A (110)-oriented surface of tetragonal Ge1 O4 Th1 (space group I4₁/amd) (12.8 Å film) was studied in r2SCAN+D3(BJ), where its theoretical band gap E_g equals 4.2 eV.